The point defect S_C in 4H-SiC (4H polytype, charge 0, on the C site with 4 Si at 1.88 to 1.90 Å) was studied in r2SCAN (remark: such values missed their lab check), where its initial-state C 1s binding-energy shift from the perfect crystal (mean over 3 atoms 3.1 Å from the defect's centre, the 3rd highest in value of 3 sorts there) equals -0.10 eV, its initial-state C 1s binding-energy shift from the perfect crystal (mean over 4 atoms 3.1 Å from the defect's centre, the 2nd highest in value of 3 sorts there) equals 0.25 eV, its initial-state C 1s binding-energy shift from the perfect crystal (one atom 3.1 Å from the defect's centre, the highest in value of 3 sorts there) equals 0.29 eV and its initial-state C 1s binding-energy shift from the perfect crystal (mean over 4 atoms 3.2 Å from the defect's centre) equals 0.32 eV.

the transition state of the gas-phase reaction MoO2Br2 + C6H5OH → MoO(OC6H5)(OH)Br2 (singlet path; second reactant: a molecular model of a phenolic hydroxyl; surface modeled: an oxidised carbon mask, or a resist) was studied in ωB97X-D3(BJ), where its H-O distance (breaking bond) equals 1.26 Å, its H-O Mayer bond order (breaking bond) equals 0.37, its Mo-O distance (forming bond) equals 2.14 Å, its Mo-O Mayer bond order (forming bond) equals 0.53, its H-O distance (forming bond) equals 1.17 Å and its H-O Mayer bond order (forming bond) equals 0.53.

splitting of chemisorbed CH3CH(CH3)NC(CH3)N into adsorbed CH3CH(CH3)NCCH3 and a nitrogen adatom on Al-terminated θ-CuAl2(001) was studied in rev-vdW-DF2 (remark: not checked against measurements), where its reaction energy (each species adsorbed separately) equals 0.09 eV.

HF2⁻ attack in aqueous solution that breaks the Si–Si bond of SiHF-Si on a (100)-type edge of a ten-atom silicon cage passivated with hydrogen (3 further explicit waters, etchant at 1 mol/L, associative path) was studied in ωB97M-V/SMD//B3LYP-D4 (remark: this method missed its lab check; no saddle was found, so a constrained structure stands in for it), where its electronic energy of the first transition state relative to the separated reactants (Si-F forms) equals -16.5 kJ/mol.

Within r2SCAN+rVV10, a free-standing (100) slab of tetragonal (P42/nmc) HfO2 with 8 cation layers (indexed on a 3.6 × 3.6 × 5.2 Å cell, with 3 H2O taken up on each face per 37 Å² cell) (remark: not checked against measurements; it may have no barrier to the lower form; only metastable) is found to have a mean cation Bader charge in cation layer 1 (counted from the surface, mean of both faces) of 2.64 e, a mean cation Bader charge in cation layer 2 (counted from the surface, mean of both faces) of 2.68 e, a mean cation Bader charge in cation layer 3 (counted from the surface, mean of both faces) of 2.67 e and a mean cation Bader charge in cation layer 4 (counted from the surface, mean of both faces) of 2.68 e.

the reaction of adsorbed TaCl2 with adsorbed H to form adsorbed TaCl and HCl on the N-terminated (10-11) surface of ε-TaN was studied in harmonic transition-state theory on optB88-vdW//rev-vdW-DF2 (remark: the same calculation in rev-vdW-DF2 missed its lab check on barriers; freeing the products takes more than this barrier; probably too high; only an estimate, as no saddle converged; a reactant or product has no intact minimum), where its log10 of the forward rate constant in s⁻¹ (200 °C, per site at unit coverages) equals -15.9, its log10 of the forward rate constant in s⁻¹ (300 °C, per site at unit coverages) equals -10.4 and its log10 of the forward rate constant in s⁻¹ (400 °C, per site at unit coverages) equals -6.5.

Within LAK with a full core hole on r2SCAN geometries, an O atom (neighbours Ga at 1.89 Å (which has 4 O), Ga at 1.90 Å (5 O), In at 2.08 Å (6 O)) in amorphous InGaZnO4 (a-InGaZnO4) (defect-free, quenched sample 2, 1 eV broadening, energy scale calibrated to ZnO's measured peak) (remark: such values missed their lab check; a learned potential made the glass) is found to have an onset of the O K-edge absorption (where the cross-section reaches 0.25 Mb) of 532.27 eV, a centroid of the O K-edge absorption (over 528 to 548 eV) of 538.85 eV, a peak energy of the O K-edge absorption (1st of 3 peaks) of 533.8 eV, a peak energy of the O K-edge absorption (2nd of 3 peaks) of 536.8 eV and a peak energy of the O K-edge absorption (3rd of 3 peaks) of 540.1 eV.

Within PBEsol, D019 Mg0.25Cd0.75 (P63/mmc) (r2SCAN structure) is found to have a ballistic conductance per area (across the (0001) plane) of 0.639 ×10¹⁵ S/m², a ballistic conductance per area (across the (10-10) plane) of 0.622 ×10¹⁵ S/m², a ballistic conductance per area (across the (11-20) plane) of 0.634 ×10¹⁵ S/m² and a ballistic conductance per area (across the (10-11) plane) of 0.652 ×10¹⁵ S/m².

The reaction MoCl5 → MoCl4* + Cl* at a full inhibitor layer of bis(dimethylamino)dimethylsilane (bound by SiMe2(NMe2)2 → SiC4H12N* + C2H6N*; 1.3 per nm²) on W (110), bare (1.48 nm² cell) was studied in optB88-vdW//r2SCAN+rVV10 (remark: not checked against measurements; the inhibitors move aside, over an unknown barrier), where its reaction energy (from the separated reactants to the adsorbed products) equals -3.45 eV.

Within r2SCAN, the point defect Pd_Si in alpha-Si3N4 (P31c) (on the 6c site with 4 N neighbours at a mean 1.74 Å) is found to have a distance from the Pd atom to its nearest neighbour, N (charge +2) of 1.86 Å, a displacement of the Pd atom from the lattice site (charge +2) of 0.30 Å, a distance from the Pd atom to its nearest neighbour, N (charge +1) of 1.87 Å, a displacement of the Pd atom from the lattice site (charge +1) of 0.32 Å, a distance from the Pd atom to its nearest neighbour, N (charge -3) of 2.05 Å and a displacement of the Pd atom from the lattice site (charge -3) of 0.55 Å.

the aqueous conversion of [Ti(C6H6NO6)(OH)(H2O)] (distorted octahedral, singlet, ligand bound by 1 amine N and 3 carboxyl O) to [Ti(C6H7NO6)(OH)2] (octahedral, singlet, ligand bound by 1 amine N and 3 carboxyl O, protonated at carboxyl O) (balanced by liquid water; ligand, in any protonation state: nitrilotriacetate) was studied in LC-ωPBE-D3(BJ)/SMD//B3LYP-D4 with no outer waters (remark: not checked against measurements), where its standard Gibbs energy change at 25 °C equals 8.8 kJ/mol.

The reaction [C5H7O2]* + Hf(NMe2)4 → NMe2* + [C5H7O2]Hf(NMe2)3* (Hf(NMe2)4 = tetrakis(dimethylamido)hafnium) at a full inhibitor layer of acetylacetone (enol) (bound by Hacac → C5H7O2* + ½ H2; 3.4 per nm²), less one molecule per cell, on bare TiN(100) (1.78 nm² cell) was studied in r2SCAN+rVV10 (remark: not checked against measurements; other bonds change too), where its reaction energy (from the separated reactants to the adsorbed products) equals -0.47 eV.

Within PBEsol, the point defect Co_i in alpha-Al2O3 (in the lowest form on its migration path) (remark: the supercell may bias an open shell's anisotropy; not checked against measurements) is found to have a lowest principal value of the elastic dipole (positive if it expands the crystal) (charge +1, Fermi level at the valence band top) of 10.2 eV, a middle principal value of the elastic dipole (positive if it expands the crystal) (charge +1, Fermi level at the valence band top) of 10.2 eV and a highest principal value of the elastic dipole (positive if it expands the crystal) (charge +1, Fermi level at the valence band top) of 24.0 eV.

Within r2SCAN, interstitial boron at the coincidence boundary between RuAl(110) and the Ta-terminated (0001) surface of WC-type TaN (one solute atom per 1.51 nm², matched at 6:10 surface cells, rotated by 24.7°, TaN strained by 1.6% and -0.5%) (remark: this method missed its lab check; an idealized interface, with no sites tried inside the TaN; its electronic state is unsure; the host has moments that may be an artifact; the conductor would break within itself first) is found to have a Rice-Wang change in the work of separation per solute atom (negative if embrittling) (solute on the TaN fracture surface) of -0.25 eV and a change in the work of separation per area (solute on the TaN fracture surface) of -0.03 J/m².

Within r2SCAN, an O atom (bonded to 1 Ga and 3 Zn; 3.65 Å from the defect) at an O vacancy holding two H (charge +2; as one H on metal and a hydroxyl; the missing O was bonded to 2 In and 2 Zn; nearest metals In at 2.0 Å, Zn at 2.5 Å, In at 2.8 Å, Zn at 3.1 Å and Zn at 3.5 Å) in In-Ga-Zn oxide (amorphous, 1:1:2 metal atomic ratio) (remark: not checked against measurements; a learned potential made the glass; without the cell's charged background, about 0.2 eV higher per unit of positive charge; with the core hole its sign may differ) is found to have an initial-state O 1s binding-energy shift (relative to its element's mean in the defect-free film) of 0.34 eV and an initial-state O 1s binding-energy shift (relative to the same atom without the defect) of 0.12 eV.

Within ωB97M-V//r2SCAN+rVV10, the reaction GeCl4(g) + H* → GeCl3* + HCl(g) (exchange with a surface group; the two bonds swap partners) at a surface Si atom on H/Si(001)-(2×1) (2.36 nm² cell) (remark: not checked against measurements) is found to have an activation barrier (from the adsorbed state) of 1.84 eV, a transition-state energy (relative to the separated reactants) of 1.42 eV, a reverse barrier (from the adsorbed products) of 1.90 eV and an overall barrier (largest rise from any state to a later one, desorption included) of 1.84 eV.

Within ωB97M-V//r2SCAN+rVV10, the reaction [C4H10O2Si]H* + Ru(EtCp)2 → [C4H10O2Si]Ru(EtCp)* + EtCpH (Ru(EtCp)2 = bis(ethylcyclopentadienyl)ruthenium) at a full inhibitor layer of butyltrihydroxysilane (bound by Si(nBu)(OH)3 + H* → SiC4H11O2* + H2O; 2.8 per nm²) on a-SiO2 with a surface OH coverage of 4.1 per nm² (1.45 nm² cell) (remark: not checked against measurements; one patch of a glass that a learned potential made; the slab has a lower form) is found to have a transition-state energy (relative to the separated reactants) of 1.26 eV, an activation barrier (from the adsorbed state) of 2.30 eV, a reaction energy (from the separated reactants to the adsorbed products) of 0.39 eV and a reaction energy (from the separated reactants to the separated products) of 1.85 eV.

Within RPBE//rev-vdW-DF2, PF3(ads) on CoSi2(111) with Si termination (remark: the same calculation in rev-vdW-DF2 missed its lab check) is found to have an adsorption energy (negative if bound) of -0.65 eV and a formation energy (against HF(g), PH3(g) and H2(g)) of -1.66 eV.

Within RPBE, Ir (Fm-3m) (under a constant hydrostatic pressure of 4 GPa, in tension along [100], other stresses relaxed, stress and strain counted from the hydrostatic state) is found to have a true tensile stress (at 1% tensile strain) of 4.50 GPa, a true tensile stress (at 2.5% tensile strain) of 11.0 GPa, a true tensile stress (at 5% tensile strain) of 21.0 GPa, a true tensile stress (at 7.5% tensile strain) of 29.4 GPa and a true tensile stress (at 10% tensile strain) of 36.3 GPa.

an unsupported 6-cation-layer (001) slab cleaved from ferroelectric o-Hf0.5Zr0.5O2 (Pca21) (polar axis c, Hf and Zr in alternate planes, with 3 H2O taken up on each face per 26 Å² cell, faces named by its polarization as cut) was studied in r2SCAN+rVV10 (remark: not checked against measurements; the film left that phase as it relaxed, and what it became depends on the search; some molecules are loosely bound and turn easily; sensitive to the arrangement of H; the k-mesh can miss a band edge), where its ionisation energy (polarization's positive face) equals 6.24 eV, its ionisation energy (polarization's negative face) equals 5.94 eV, its electron affinity (polarization's positive face) equals 1.33 eV, its electron affinity (polarization's negative face) equals 1.03 eV and its calculated band gap (counting any surface states) equals 4.91 eV.

A Zn atom (bonded to 3 O at 1.87 to 2.00 Å) in In-Ga-Zn oxide (amorphous, 1:1:4 metal atomic ratio) (defect-free, quenched sample 1) was studied in LAK on r2SCAN geometries (remark: such values missed their lab check; a learned potential made the glass), where its quadrupole coupling C_Q of ⁶⁷Zn equals 47.5 MHz.

One He atom in non-crystalline AlN (at one cell's bottleneck, in a ring of 4 Al and 4 N atoms, centred 1.26 Å from the nearest atom of the undisturbed glass, closest contact He to Al 2.00 Å) was studied in r2SCAN+rVV10 (remark: not checked against measurements; a learned potential made the glass; bonds of the glass change), where its barrier to permeation (highest point of the easiest path through the glass, relative to the free gas) equals 2.67 eV, its barrier to diffusion (highest point of the easiest path through the glass, relative to the lowest site) equals 2.41 eV and its zero-point correction to the barrier to permeation equals 0.09 eV.

Within HISS, N on O's site in amorphous In-Ga-Zn oxide (In:Ga:Zn = 1:3:2) (remark: a learned potential made the glass; not checked against measurements, and a related check on crystals missed) is found to have a standard deviation over sites of the transition level (+1/-1) of 0.21 eV and a standard deviation over sites of the transition level above valence band (+1/-1) of 0.19 eV.

Within ωB97M-V without VV10//ωB97X-D3(BJ), gaseous ZnH(OH) (name: hydrido(hydroxo)zinc) (remark: not checked against measurements) is found to have a mean static electronic polarizability of 4.51 Å³.